{"compound": "monoclinic Mo₂SnO₇", "space_group": "No. 15", "method": "r2SCAN+rVV10", "remark": "the magnetic order is undecided", "E(lowest non-FM order) − E(FM) [meV per magnetic atom]": 1.3}
{"compound": "monoclinic CaNF", "space_group": "No. 12", "method": "r2SCAN", "E(lowest non-FM order) − E(FM) [meV per magnetic atom]": -94}
{"compound": "cubic MoCo₃N₄", "space_group": "No. 215", "method": "r2SCAN", "E(lowest non-FM order) − E(FM) [meV per magnetic atom]": -119}
{"compound": "monoclinic Cr₂₂CoCd₇S₄₀", "space_group": "No. 8", "method": "r2SCAN", "E(lowest non-FM order) − E(FM) [meV per magnetic atom]": -22}
{"compound": "orthorhombic nickel ferrite", "space_group": "No. 74", "method": "r2SCAN+U", "E(lowest non-FM order) − E(FM) [meV per magnetic atom]": -187}
{"compound": "orthorhombic RuInO₃", "space_group": "No. 62", "method": "r2SCAN", "E(lowest non-FM order) − E(FM) [meV per magnetic atom]": 20}
{"compound": "orthorhombic BeY₂Si₂", "space_group": "No. 38", "method": "r2SCAN", "E(lowest non-FM order) − E(FM) [meV per magnetic atom]": 13}
{"compound": "trigonal Ti₅Zr₃Fe₃Li₄Na₉O₂₇", "space_group": "No. 143", "method": "r2SCAN", "E(lowest non-FM order) − E(FM) [meV per magnetic atom]": -410}
{"compound": "tetragonal Pb₉CuPd₈CoZr₉", "space_group": "No. 119", "method": "r2SCAN", "remark": "the magnetic order is undecided", "E(lowest non-FM order) − E(FM) [meV per magnetic atom]": 0.0}
{"compound": "monoclinic AlVO₄B", "space_group": "No. 14", "method": "r2SCAN+U", "E(lowest non-FM order) − E(FM) [meV per magnetic atom]": -97}
{"compound": "trigonal Zn₂MnAs₂", "space_group": "No. 164", "method": "r2SCAN", "E(lowest non-FM order) − E(FM) [meV per magnetic atom]": -30}
{"compound": "tetragonal FeMn₂MoSm₂Ge₄", "space_group": "No. 115", "method": "r2SCAN", "remark": "4f moments left out", "E(lowest non-FM order) − E(FM) [meV per magnetic atom]": -107}